formula; space group; method; remark; ΔHf [eV/atom]
I6LiTa; C2/m, monoclinic; DFT (LDA); doubtful: it includes the strain energy of another functional's geometry; -1.1
Br6LaNaPb; P3, trigonal; optB88-vdW; doubtful: it includes the strain energy of another functional's geometry; -2.1
TaMo15; Pm-3m; PET-OMAD-S (machine-learned potential); -; 0.0
Cl6HgRbTl; P312, trigonal; DFT-HSE06; -; -1.0
GeSe4Sn; P-42c, tetragonal; DFT-PBEsol; -; -0.2
Ga2MgTe4; P-42m, tetragonal; PET-MAD-S 1.6 (machine-learned potential); -; -0.6
Ru2Ta; P6_422, hexagonal; DFT-PBEsol; -; 0.0
BInNbTa; P-3m1, trigonal; DFT-PBEsol; -; -0.4